PET-OMat-S (machine-learned potential) gives Ga2AlB2P5 in R3m a second-order elastic constant C44 of 54.09 GPa, a Hill-averaged Poisson ratio of 0.243, an estimated Vickers hardness (empirical correlation) of 9.245 GPa, a polycrystalline P-wave velocity of 7.343 km s⁻¹, a polycrystalline transverse sound velocity of 4.280 km s⁻¹ and an elastic-constant Debye temperature T_D of 549.3 K.
LDA predicts that BaCaMo2O8 in I-4 (remark: doubtful: it includes the strain energy of another functional's geometry) has a formation energy of -2.85 eV atom⁻¹.
rev-vdW-DF2 gives a two-dimensional (2D) nanosheet of YVS6 in Pm (layer number N = 1) (remark: doubtful) an E_vac − E_F of 6.00 eV.
Stillinger-Weber (force field) predicts that ordered Cd0.75Zn0.25Te0.5Se0.5 in Cmm2 has a mean atomic volume of 29.3 Å3/atom.
PBE predicts that neutral Zn on the Cd site (site 2 of 2) in ordered Cd0.4Zn0.6S0.8Se0.2 in Cm (supercell of 30 atoms) has a calculated max. energy gap near E_F of 1.185 eV and a calculated E_LUMO − E_HOMO of 1.185 eV.
PBE predicts that the (11-20) surface of CdZn4S3Te2 in R3m (4.1 Å film) has a mean distance to the closest neighbouring atom of 2.359 Å, a geometric slab thickness excluding atomic radii of 2.925 Å and a shortest interatomic contact of 2.263 Å.
LDA gives a sheet of Si3C5 in Cm (2 layers) (remark: doubtful) an ionization potential of 5.10 eV.
PBE gives WSiGe in Cmmm (remark: doubtful: it includes the strain energy of another functional's geometry) a formation energy of -0.05 eV atom⁻¹.
r²SCAN gives 1T-TiSSe (remark: doubtful: it includes the strain energy of another functional's geometry) a formation energy of -1.41 eV atom⁻¹.
PBEsol gives ordered In0.4Al0.6As(1 0 0) surface in Imm2 (4.1 Å thin film) a mean distance to the closest neighbouring atom of 2.446 Å, a geometric slab thickness excluding atomic radii of 3.110 Å and a shortest interatomic contact of 2.402 Å.
PBE predicts that Ca3Cu2O4Cl2(1 0 1) surface in I4/mmm (11.5 Å thin film) has an E_vac − E_F of 5.12 eV.
PET-MAD-S 1.6 (machine-learned potential) gives Si2GeC in P-4m2 a mean atomic volume of 15.0 Å3/atom.
PET-OMAD-S (machine-learned potential) gives InGa5P3As3 in Cm a polycrystalline P-wave velocity of 4.911 km s⁻¹, a polycrystalline transverse sound velocity of 2.752 km s⁻¹ and an elastic-constant Debye temperature T_D of 324.2 K.
HSE06 predicts that AlBN2 in Pmc21 has a calculated E_g of 5.44 eV.
vdW-DF-C09 gives Ti4W2NbMoSi8 in Amm2 a N(E) within ~0.4 eV of E_F of 0.457 states/eV per atom and an alloy formation enthalpy from the Pmm2 parent compounds Ti2WMoSi4 and Ti2WNbSi4 of -1.079 meV per atom.
PET-OMAD-S (machine-learned potential) predicts that a neutral B interstitial in FeB-type HfSi in Pnma (32-atom cell, Hf-rich) has a defect formation enthalpy ΔH_f of 1.40 eV.
PBE gives FeCoB in Fmmm a calculated E_g of 0.00 eV.
PBEsol predicts that CuZnAl4(1 0 0) surface in I422 (9.3 Å thin film) (remark: doubtful: it includes the strain energy of another functional's geometry) has a γ_surf of 1.20 J m⁻².
PW91 predicts that the (001) surface of Ta3N5 in Cmcm (15.5 Å film) has an E_vac − E_CBM of 3.55 eV.
In experiments on AgCl (Fm-3m), the electron affinity is 3 eV. HSE06@PBE predicts that the (10-10) surface plane of AgCl (silver monochloride) in P63mc (7.3 Å thin film) has an E_vac − E_CBM of 4.41 eV.
LAK gives Te substituting for As (site 3 of 3) in ordered AlP0.4As0.6 in Cm (1 in every 9 substituted) (remark: doubtful: it includes the strain energy of another functional's geometry) a substitution energy of 1.95 eV.
revPBE+D3(BJ) predicts that the (10-10) surface plane of GaSe (gallium monoselenide) in P63/mmc (9.8 Å thin film) (remark: doubtful: it includes the strain energy of another functional's geometry) has a γ_surf of 0.70 J m⁻².
PBE+D3(BJ) gives La substituting for Sc in ScAgP2S6 in P-31c (1 in 4) a substitution energy of -0.25 eV.
PBE gives the (101) surface of CuO in P42/mmc (7.6 Å film) a γ_surf of 0.80 J m⁻².